DFT results

| crystal | space group | system | method | remark | ²⁷Al quadrupolar coupling constant [MHz] | asymmetry of the EFG tensor | net unpaired spin inside the atomic Voronoi polyhedron [electrons] | site-projected net spin of s character (PAW sphere) [electrons] | integrated d spin density inside the atomic PAW sphere [electrons] |
|---|---|---|---|---|---|---|---|---|---|
| wurtzite AlN | #186 | Ge_Al-O_N associate, charge +1, spin 1/2, about Cs symmetry, nucleus: Al with 1 O at 1.83 Å and 3 N at 1.86 to 1.89 Å, 3.29 Å from the atom with the most spin, mean of 2 alike | HSE06 hybrid DFT | this charge is never the stable one | 7.59 | 0.68 | 0.005 | -0.001 | -0.001 |